Within HSE06, Rb2ScInO4 (P2/m) is found to have a calculated band gap of 4.37 eV.
cubic cesium tin bromide (Pm-3m) was studied in HSE06, where its calculated band gap equals 0.68 eV.
Within HSE06, HfSnS4 (P-3m1) is found to have a calculated band gap of 1.91 eV.
NiTiNbSe6 (R3m) was studied in r2SCAN+rVV10, where its calculated band gap equals 0.00 eV.
As measured, CuI (γ, F-43m) has a band gap of 3.1 eV (direct). Within r2SCAN+rVV10, copper(I) iodide (F-43m) is found to have a calculated band gap of 1.83 eV.
LaSnI (R-3m) was studied in r2SCAN+rVV10, where its calculated band gap equals 0.00 eV.
Rh3TlB2 (R-3m) was studied in r2SCAN+rVV10, where its calculated band gap equals 0.00 eV.
Within r²SCAN, K2SrHgF6 (P21/c) is found to have a calculated band gap of 3.86 eV.